formula & space group & case & theory & remark & result \\
\hline
O2Sc6SiSn & Fm-3m & - & WC & - & longitudinal speed of sound in a polycrystal 6.143 km/s; transverse speed of sound in a polycrystal 3.103 km/s; elastic Debye temperature 407.4 K \\
Au2MgMnN2Ni4 & I4/mmm & (100)-plane biaxial strain: -3% & DFT (PBEsol) & not the ground state & volume 11 Å³/atom \\